| crystal | system | functional | remark | result |
|---|---|---|---|---|
| beta-Si₃N₄ | carbon–hydrogen complex (C_Si–Hᵢ), charge 0, spin 1/2, about Cs symmetry, nucleus: N with 1 C at 1.44 Å and 2 Si at 1.77 Å, 1.44 Å from the atom with the most spin | r²SCAN on HSE06 geometries | this charge is never the stable one; in a test radical the isotropic part was over 25% off the all-electron value | ¹⁴N isotropic hyperfine coupling constant 0.35 MHz; nitrogen-14 anisotropic hyperfine parameter (A∥ − a)/2 4.44 MHz |
| alpha-GaN | vacancy–vacancy complex (V_Ga–V_N), charge +2, spin 1, about Cs symmetry, nucleus: N with 3 Ga at 1.87 to 1.89 Å, 3.39 Å from the atom with the most spin | HSE06 | - | ¹⁴N isotropic hyperfine coupling constant 10.9 MHz; nitrogen-14 anisotropic hyperfine parameter (A∥ − a)/2 3.46 MHz; ¹⁴N nuclear quadrupole coupling constant -0.77 MHz; electric field gradient asymmetry parameter 0.23; spin density integrated over the atom's Voronoi cell 0.142 electrons; s contribution to the site's PAW-sphere spin magnetisation 0.009 electrons |